PET-OMat-S (machine-learned potential) predicts that Zn2SiGePAs3 (P1, no. 1) has a V/N of 22 Å³/atom. r2SCAN meta-GGA gives ZrTa2Ge6 (C222, no. 21) a V/N of 17 Å³/atom. r2SCAN meta-GGA predicts that TiWTa4 (P4/mmm, no. 123) has a V/N of 17 Å³/atom. MACE-MPA-0 (machine-learned potential) gives Ba2SnOS3 (Immm) a V/N of 25 Å³/atom.